Calculated properties

[r2SCAN+rVV10] CdInCl3 in R3m: volumetric mass density = 3.99 g/cm³, energy relative to the most stable decomposition products = 51 meV/atom, cohesive energy = 2.80 eV per atom
[r2SCAN] BaIrSiP₃ in Cmcm: volumetric mass density = 5.98 g/cm³, energy relative to the most stable decomposition products = 360 meV/atom, cohesive energy = 4.54 eV per atom, density of states at the Fermi energy = 0.12 per eV per atom